DFT results

When CaLa₄Mg₂ in R-3m, rhombohedral is calculated with r2SCAN meta-GGA, the electrons per atom (filled shells, La 5d) is 2.5, the band centre from the Fermi level (filled shells, La 5d) is -0.90 eV, the electrons per atom (filled shells, La 4f) is 0.1 and the band centre from the Fermi level (filled shells, La 4f) is -0.56 eV.
When Ba₆MgAg₃ in P2₁/m, monoclinic is calculated with r2SCAN meta-GGA, the electrons per atom (filled shells, Ba 5p) is 6.0, the band centre from the Fermi level (filled shells, Ba 5p) is -14.63 eV, the electrons per atom (filled shells, Ag 4d) is 9.9 and the band centre from the Fermi level (filled shells, Ag 4d) is -4.95 eV.
When Ca₃Te₂Se in P-3m1, trigonal is calculated with r2SCAN+rVV10, the electrons per atom (filled shells, Te 5s) is 1.8, the band centre from the valence band top (filled shells, Te 5s) is -10.10 eV, the electrons per atom (filled shells, Te 5p) is 5.4, the band centre from the valence band top (filled shells, Te 5p) is -1.64 eV, the electrons per atom (filled shells, Se 4p) is 5.4 and the band centre from the valence band top (filled shells, Se 4p) is -2.21 eV.
We ran r2SCAN meta-GGA on V₅W₅Si₆ in Cm, monoclinic and found that its electrons per atom (filled shells, V 3d) is 4.0, its band centre from the Fermi level (filled shells, V 3d) is -2.01 eV, its electrons per atom (filled shells, W 5d) is 5.2, its band centre from the Fermi level (filled shells, W 5d) is -3.28 eV, its electrons per atom (filled shells, Si 3p) is 2.9 and its band centre from the Fermi level (filled shells, Si 3p) is -4.38 eV.
We ran r2SCAN meta-GGA on K3LiPb3O8 in R-3m and found that its electrons per atom (filled shells, K 3p) is 6.0, its band centre from the valence band top (filled shells, K 3p) is -12.16 eV, its electrons per atom (filled shells, Pb 6s) is 1.0, its band centre from the valence band top (filled shells, Pb 6s) is -6.54 eV, its electrons per atom (filled shells, Pb 6p) is 0.9 and its band centre from the valence band top (filled shells, Pb 6p) is -2.84 eV.
We ran r2SCAN meta-GGA on ScTiCoRu in P4mm, tetragonal and found that its electrons per atom (filled shells, Sc 3d) is 1.9, its band centre from the Fermi level (filled shells, Sc 3d) is -2.15 eV, its electrons per atom (filled shells, Ti 3d) is 2.8, its band centre from the Fermi level (filled shells, Ti 3d) is -2.39 eV, its electrons per atom (filled shells, Co 3d) is 7.9 and its band centre from the Fermi level (filled shells, Co 3d) is -2.14 eV.
When Zr₅Fe₂Pd in I4/mcm, tetragonal is calculated with r2SCAN meta-GGA, the electrons per atom (filled shells, Zr 4d) is 3.1, the band centre from the Fermi level (filled shells, Zr 4d) is -1.82 eV, the electrons per atom (filled shells, Fe 3d) is 6.8, the band centre from the Fermi level (filled shells, Fe 3d) is -2.11 eV, the electrons per atom (filled shells, Pd 4d) is 9.2 and the band centre from the Fermi level (filled shells, Pd 4d) is -3.68 eV.
When Y₂InSn in Amm2, orthorhombic is calculated with r2SCAN meta-GGA, the electrons per atom (filled shells, Y 4d) is 2.0, the band centre from the Fermi level (filled shells, Y 4d) is -1.66 eV, the electrons per atom (filled shells, In 5s) is 1.2, the band centre from the Fermi level (filled shells, In 5s) is -5.67 eV, the electrons per atom (filled shells, In 5p) is 2.4 and the band centre from the Fermi level (filled shells, In 5p) is -2.05 eV.